Task: estimate the GGA-PBEsol result for the (010) surface of Pb4SnS2Se3 (space group Cm) (8.5 Å film).
Answer: conduction band minimum below the vacuum level 3.57 eV

Task: estimate the HISS result for the (0 1 0) surface of roterbärite (CuPdBiSe3) (11.9 Å film).
Answer: conduction band minimum below the vacuum level 4.88 eV

Task: estimate the HISS result for K2Cd3SnP4(0 1 0) surface (space group Cm) (8.6 Å film).
Answer: conduction band minimum below the vacuum level 3.39 eV

Task: estimate the HISS result for Cs2LiSb(0 1 0) surface (space group Cmcm) (17.5 Å film).
Answer: conduction band minimum below the vacuum level 1.70 eV

Task: estimate the optB86b-vdW result for a thin film exposing the (001) face of Pb3S2Br2 (about 8 Å thick (on the ordered crystal's own axes)).
Answer: conduction band minimum below the vacuum level 3.85 eV

In the lab, HfO2 (phase not stated) shows an electron affinity of 2.7 eV.
Q: What does HSEsol+SOC give for hafnium oxide(1 0 0) surface (space group Pbcn) (9.8 Å film)?
A: The conduction band minimum below the vacuum level is 2.94 eV.

When SiO2 (amorphous) is measured, the electron affinity is 0.9 eV (300 K, approximate).
Task: estimate the revTPSS result for the (1 0 0) surface of stishovite (silica) (space group P4_2/mnm) (8.4 Å film).
Answer: conduction band minimum below the vacuum level 3.66 eV

Q: What does HSE give for titanium orthosilicate(1 0 0) surface (space group P-42_1m) (6.6 Å film)?
A: The conduction band minimum below the vacuum level is 4.86 eV.

Q: What does HISS give for Y3CuO6(1 1 0) surface (space group P-1) (11.5 Å film)?
A: The conduction band minimum below the vacuum level is 4.28 eV.

Task: estimate the r²SCAN+D3(BJ)-ATM result for VNbO4(0 0 1) surface (space group I4_1/a) (7.6 Å film).
Answer: conduction band minimum below the vacuum level 4.71 eV

Task: estimate the r²SCAN result for half-Heusler VRuSb(1 1 0) surface (space group F-43m) (10.6 Å film).
Answer: conduction band minimum below the vacuum level 4.28 eV

Q: What does r²SCAN give for Cu substituting for Mn in a sheet of HMnCl3 (1 in 6) (remark: not the ground state; doubtful)?
A: The conduction band minimum below the vacuum level is 6.23 eV.

Q: What does GGA-PBEsol give for Cs2PdI2Cl4(1 0 0) surface (space group I4/mmm) (4.0 Å film)?
A: The conduction band minimum below the vacuum level is 5.02 eV.

Q: What does optB88-vdW give for silver aluminum selenide(11-20) surface (space group P3m1) (7.4 Å film)?
A: The conduction band minimum below the vacuum level is 3.74 eV.

Task: estimate the HSE result for SrCaCr2O8(1 0 0) surface (space group I-4m2) (11.1 Å film).
Answer: conduction band minimum below the vacuum level 4.38 eV

Q: What does LDA give for monoclinic germanium dioxide(0 0 1) surface (space group P2_1/c) (7.0 Å film)?
A: The conduction band minimum below the vacuum level is 5.72 eV.